SmNi2P2 [Fmmm], biaxially strained by +1% in the (001) plane
functional: HSE03
density of states within about 0.4 eV of the Fermi energy: 0.387 states/eV per atom
maximum site-projected spin moment: 5.167 μ_B

TaS2 [Cm]
functional: optPBE-vdW
density of states within about 0.4 eV of the Fermi energy: 0.646 states/eV per atom